DFT results

According to MACE-MPA-0 (machine-learned potential), ferroelectric LiTaO$_3$ has an elastic constant C44 of 86.71 GPa, a Poisson's ratio (Hill average) of 0.214, a longitudinal speed of sound in a polycrystal of 5.635 km/s, a transverse speed of sound in a polycrystal of 3.400 km/s and an elastic Debye temperature of 505.3 K. As measured, LiTaO3 (R3c) has a C44 of 96.8 GPa (single crystal, 298 K), a Poisson's ratio of 0.207 (trigonal, 298 K, Hill average of single-crystal elastic constants), a longitudinal speed of sound of 6.19 km/s (acoustic velocity for backward Brillouin scattering), a transverse speed of sound of 3.6 km/s and a Debye temperature of 504 K (from elastic constants, tantalum-rich crystal).